Al(111)/Bi2O3(10-1) interface, lattice match 3 by r2SCAN+rVV10 => shortest interatomic distance across the interface 1.79 Å, interface dipole 0.909 eV